{"formula": "rhombohedral Ti3S2SeTe3", "sg": "R3, #146", "xc": "r2SCAN+D3(BJ)", "enthalpy of formation [eV atom⁻¹]": -1.17}
{"formula": "cubic AlRhMnNb", "sg": "F-43m, #216", "xc": "DFT-r2SCAN", "Voigt-Reuss-Hill Poisson ratio ν_VRH": 0.272, "longitudinal wave velocity of the polycrystalline aggregate [km s⁻¹]": 6.806, "speed of sound (shear waves, polycrystal) [km s⁻¹]": 3.810, "elastic Debye temperature θ_D [K]": 524.5}